Computed values

HfO2 (amorphous), reaction Hf-O + H2S → Hf-SH + H-O of one molecule with one Hf-O bond, at one 2.08 Å bond picked for a low transition state and for a low product, with the attacked Hf bonded to 6 O, and the leaving O to 3 Hf at angles of 106° and 147° to the bond by PBE0-D3(BJ) on r²SCAN+rVV10 geometries (remark: a learned potential made the glass; the highest of 2 saddles; the attacked bond doesn't fully break; a higher saddle may lie on the way) → calculated zone-centre energy gap of the cell at the reaction's saddle point 5.52 eV